Compound & Space group & System & Functional & Remark & Result & experiment \\
\hline
Pt-Pd compound PtPd & - & (101)-oriented slab, thickness ≈ 14 Å, indexed as {111} in the underlying cubic cell, Co substituted for the outermost Pt & PBEsol & - & mean density of states in a window of roughly ±0.2 eV centred on EF 1.538 states/eV per atom; degree of spin polarisation around EF -36.38 %; max. atomic spin moment ms 2.129 Bohr magnetons & - \\
HfS2 & P63/mmc & sheet, 1 layer & rVV10 & - & conduction band minimum below the vacuum level 5.90 eV & - \\
CuPt-ordered GaAlAs₂ (11-20) & - & t_film = 4.0 Å & LDA & - & computed direct band gap 1.830 eV & - \\
lithium silver oxide (LiAg₃O₂) & No. 72 & neutral missing silver atom (VAg) (8-fold site), 24 atoms per supercell & PBE & - & mean outward displacement of first-shell atoms from the defect site 0.126 Å; displacement d_max of the most displaced host atom 0.142 Å & - \\
hafnium zirconium nitride (HfZrN₂) & No. 187 & - & LDA & - & mean density of states in a window of roughly ±0.4 eV centred on EF 0.246 states/eV per atom & - \\
TiMo3N4 & P-6m2 & neutral Ti vacancy, under +1.5% of biaxial strain in the (0001) plane, 32-atom cell, from the pure elements & PBE & - & defect formation energy 3.01 eV & - \\
HfO2 & - & (100) film, about 8 Å thick, with Se for the outermost O & PBEsol & - & ionization potential 5.68 eV & - \\
Ga₂AsSb & No. 156 & - & LAK & - & computed electronic band gap 0.00 eV & GaAs0.5Sb0.5 (alloy, F-43m): band gap 0.81 eV \\
A15 Mo₃Os & - & substitutional platinum impurity at the osmium site (PtOs), substitution level 1/8 & r2SCAN & - & lattice parameter along the a axis 4.977 Å; ⟨d⟩ from the doped site to its 12 NNs 2.807 Å; relative change in volume per atom 0.153 % & - \\
manganese cobalt aluminum silicide (MnCoAlSi) & No. 216 & substitutional bismuth impurity at the silicon site (BiSi), substitution level 1/8 & PBEsol & doubtful & substitution energy E_sub 4.06 eV & - \\
HfSn₂S₅Se & No. 8 & - & r2SCAN+D3(BJ) & - & lattice parameter along the a axis 13.47 Å; b lattice parameter 3.667 Å; unit cell dimension c 8.901 Å; ρ 5.139 g cm⁻³; mean NN distance 2.560 Å; conventional-cell β 105.7 deg & - \\
molybdenum tungsten nitride (MoWN₂) & No. 187 & (11-20) facet, t_film = 4.3 Å & r2SCAN & - & mean NN distance 2.080 Å; height difference between the highest and lowest nuclei in the film 2.707 Å; smallest interatomic separation 2.045 Å & - \\